DFT results

PBEsol on HSE06 geometries predicts that As_O in m-ZrO2 (charge +2, spin 1/2, on the O site with 3 Zr at a mean 2.09 Å, about C1 symmetry, nucleus: Zr with 6 O at 2.03 to 2.34 Å and 1 As at 2.86 Å, 2.86 Å from the atom with the most spin) (remark: this charge is never the stable one; the isotropic part lacks core polarization) has a Zr-91 spin-dipolar hyperfine constant A_dip (A∥ = A_iso + 2A_dip) of -10.0 MHz.
DD-PBE0 on HSE06 geometries predicts that a nearest-neighbor Al_Hf–V_O pair in HfZrO4 [No. 7] (polar orthorhombic phase, Hf and Zr in alternate (001) planes, charge 0, spin 1/2, on the O site with 2 Hf and 2 Zr at a mean 2.19 Å, about C1 symmetry, nucleus: Zr with 6 O at 2.04 to 2.28 Å, 3.45 Å from the atom with the most spin) (remark: hardly checked against measurements for such a metal; the orbital term is left out, and may be large; the isotropic part lacks core polarization) has a Zr-91 spin-dipolar hyperfine constant A_dip (A∥ = A_iso + 2A_dip) of -8.27 MHz.